First-principles data

[DD-r²SCANH] orthorhombic CS2 (Cmce): theoretical Eg (direct) = 5.850 eV
[GW (G0W0 from HSE06)] trigonal AuCuBrI (P3m1): theoretical Eg (direct) = 1.379 eV
[r²SCAN+D3(BJ)] trigonal InAl3SbAs3 (P3m1), in the unit cell of GaAl3SbAs3: theoretical Eg (direct) = 0.963 eV
[DFT-PBEsol] trigonal Pb4Mg2Se5Te (P-3m1), ε_biax = +1.2% in the (11-20) plane: theoretical Eg (direct) = 0.349 eV
[DFT-HSE06] rhombohedral Mg3HgZnS5 (R3m): theoretical Eg (direct) = 2.264 eV
[vdW-DF3-opt1] monoclinic Rb2Pt4SeS5 (Cm): theoretical Eg (direct) = 1.236 eV
[evGW0@PBEsol] rhombohedral Co4P4Se3S (R3), in the unit cell of Rh4P4Se3S: theoretical Eg (direct) = 1.475 eV
[RS-DDH] orthorhombic SiS2, ε_biax = -1.5% in the (010) plane: theoretical Eg (direct) = 5.223 eV